Rh solute in AlRu (Pm-3m) (element-rich limits at μ<sub>i</sub> = μ<sub>i</sub>(pure element) or where a vacancy formation energy reaches zero, other compounds neglected) was studied in r2SCAN (remark: this method missed its lab check; this route is in doubt), where its Q (V_Al mechanism, equilibrium, Ru-rich, from the most stable site) equals 7.28 eV and its equilibrium activation energy Q for diffusion via Al vacancies in the Al-rich limit, measured from its lowest-energy site equals 11.55 eV.
The band of the Si-O stretch of O bonded to Hf and Si (mixed with the Si-O stretch of OH bonded to Si; the lower in wavenumber of 2 such; 4 modes per cell) at the reacting site after the step O-H* + (O)2Hf(C5H5)(NMe2)* → (O)3Hf(C5H5)* + HNMe2 (earlier: HfCp(NMe2)3 binds at O-H and loses NMe2 as HNMe2, then the grafted group loses NMe2 as HNMe2 to another O-H) on amorphous SiO2 with 4.1 OH per nm² (1.5 nm² cell) was studied in PBEsol (remark: not checked against measurements; one small patch, and a learned potential made the glass; the product may have lower forms), where its infrared band strength per cell for out-of-plane polarisation equals 96 km/mol.
An O atom (bonded to 2 In and 2 Zn; to 2 In and 1 Zn without the defect; 3.80 Å from the defect) at an O vacancy (charge 0; the missing O was bonded to 2 In, 1 Ga and 1 Zn; nearest metals In at 1.7 Å, Ga at 1.8 Å, In at 2.7 Å, Zn at 2.7 Å and Ga at 3.6 Å) in amorphous In-Ga-Zn oxide (In:Ga:Zn = 3:1:2) was studied in LAK on r2SCAN geometries (remark: such values missed their lab check; a learned potential made the glass), where its ¹⁷O C_Q equals -3.07 MHz.
Sn interstitial in a-SiOCN with 11% H (midgap Fermi level) was studied in r2SCAN+rVV10 on r2SCAN geometries (remark: not checked against measurements; the glass is a bond-switching model; no lower charge was tried), where its q of the most stable charge state equals 0.00 e.
Within transition-state theory on rev-vdW-DF2//r2SCAN+rVV10, the ligand transfer F* + In(CH3)3 → CH3* + InF(CH3)2, which hands CH3 to a top Al atom (originally bonded to 3 O and 3 F) on fluorinated α-Al2O3(0001), with 15.3 F per nm² (1.37 nm² cell) (remark: r2SCAN+rVV10 missed its lab check on barriers; the products lie above the transition state) is found to have a lg(k/s⁻¹) at 150 °C, reactant already adsorbed of -3.9, a lg(k/s⁻¹) at 250 °C, reactant already adsorbed of -0.8 and a lg(k/s⁻¹) at 350 °C, reactant already adsorbed of 1.3.
Within PBEsol, O diffusion along the coherent interface of W(001) with TiN(001) (1:1 coincidence cell, rotation angle 0°, TiN strained by 5.9% and 5.9%) (remark: the same calculation in r2SCAN missed its lab check; an idealized interface) is found to have a segregation energy relative to the most stable site in bulk W (negative = favourable) of -1.54 eV.
A vanadium-for-Pb substitution in O<sub>6</sub>Pb<sub>2</sub>TiZr (R3m) (at the 3a Wyckoff position with 9 O nearest neighbours, average distance 2.77 Å) was studied in r2SCAN with HSE06 band edges (remark: a further charge may be stable; this method missed its lab check), where its highest stable charge state equals 3 e.
C<sub>2</sub>H<sub>5</sub> adsorbed on PF<sub>3</sub>-precovered Mo(110) with 3.6 PF<sub>3</sub> per nm² (in-plane cell area 1.12 nm²) was studied in r2SCAN+rVV10//rev-vdW-DF2 (remark: the same calculation in rev-vdW-DF2 missed its lab check on clean surfaces), where its formation energy ΔE<sub>f</sub> with respect to gaseous CH<sub>4</sub> and H<sub>2</sub> equals 0.24 eV and its adsorption energy difference from the bare surface (positive if weaker) equals -0.13 eV.